Simulation summary

## hexagonal Al1 Sn1 (P-6m2)
r2SCAN results
remark: doubtful: it includes the strain energy of another functional's geometry
formation energy: 0.26 eV per atom

## TeMoO6 (P4mm)
PBE results
remark: doubtful
formation energy: -1.27 eV per atom

## In2O2Te (I4/mmm)
PBEsol results
formation energy: -0.95 eV per atom

## SnGeSi2O8 (Cmmm)
SCAN results
remark: doubtful: it includes the strain energy of another functional's geometry
formation energy: -2.30 eV per atom

## tetragonal K1 La1 O6 Ti2 (I-42m)
r2SCAN results
formation energy: -3.36 eV per atom

## MnSiCl6 (R3)
LDA results
formation energy: -1.31 eV per atom

## NaLiTa2O6 (Cmmm)
PBEsol results
remark: doubtful: it includes the strain energy of another functional's geometry
formation energy: -2.85 eV per atom

## In4As3Sb (Cm)
PET-OMAD-S (machine-learned potential) results
formation energy: -0.15 eV per atom

## rhombohedral Ga1 O6 Sc3 (R3)
LDA results
formation energy: -3.65 eV per atom

## tetragonal Cu1 Fe1 Li2 O3 (P42/mnm)
PBE+U results
formation energy: -1.52 eV per atom

## Zr2S3Te (P3m1)
rev-vdW-DF2 results
formation energy: -1.34 eV per atom

## monoclinic Bi1 O10 Sr5 V2 (Cm)
PBE+U results
formation energy: -2.83 eV per atom

## HoOs2Pb2 (I4/mmm)
PBEsol results
formation energy: 0.63 eV per atom

## LiAsI4 (C2/m)
r2SCAN+D3(BJ) results
formation energy: -0.82 eV per atom

## rhombohedral scandium aluminate (R3c)
revPBE results
remark: doubtful: it includes the strain energy of another functional's geometry
formation energy: -3.01 eV per atom

## rhombohedral Li1 Nb1 O6 Sr3 (R-3c)
r2SCAN+D3(BJ) results
formation energy: -3.06 eV per atom

## cubic La3 Pb1 (Pm-3m)
r2SCAN results
formation energy: -0.49 eV per atom

## GeSi3C (R3m)
rev-vdW-DF2 results
formation energy: 0.36 eV per atom

## monoclinic Ag1 P1 S3 (C2/m)
PBE results
formation energy: -0.17 eV per atom

## orthorhombic B5 Ga1 N4 Sb2 (Amm2)
LDA results
formation energy: 0.08 eV per atom

## tetragonal Ca2 Cd1 S4 Zn1 (P4/mmm)
SevenNet-l3i5 (machine-learned potential) results
formation energy: -1.27 eV per atom

## orthorhombic C1 Sn1 Ta1 V1 (Pmm2)
LAK results
remark: doubtful: it includes the strain energy of another functional's geometry
formation energy: 0.78 eV per atom

## tetragonal erbium niobate (I-4m2)
PBEsol results
formation energy: -2.99 eV per atom

## AlSb (I-4m2)
PBE results
remark: doubtful: it includes the strain energy of another functional's geometry
formation energy: 0.07 eV per atom
experiment: AlSb (zincblende, F-43m): formation enthalpy = -50.4 kJ/mol (298.15 K)

## tetragonal Cu1 H2 Hg1 O2 (P-4m2)
PBE results
formation energy: -0.32 eV per atom

## hexagonal hafnium silicate (P63mc)
PBEsol results
formation energy: -2.98 eV per atom
experiment: HfSiO4 (hafnon (zircon structure), I41/amd): formation enthalpy = -2050.6 kJ/mol (298 K, drop solution calorimetry)

## NdCoO3 (Pm-3m)
PBEsol results
formation energy: -2.21 eV per atom

## tetragonal Au2 In1 Zr2 (P4/mbm)
WC results
remark: doubtful: it includes the strain energy of another functional's geometry
formation energy: -0.55 eV per atom

## NiAs-type vanadium monosulfide
r2SCAN results
formation energy: -1.01 eV per atom
experiment: formation enthalpy = -188 kJ/mol (B8, 298 K)

## monoclinic Cd1 Hg1 S2 (Cm)
PBEsol results
formation energy: -0.40 eV per atom

## Cd4HgSe5 (I-4)
MACE-MPA-0 (machine-learned potential) results
formation energy: -0.55 eV per atom

## cubic Ag1 Co1 F6 K2 (Fm-3m)
LDA results
remark: doubtful: it includes the strain energy of another functional's geometry
formation energy: -2.28 eV per atom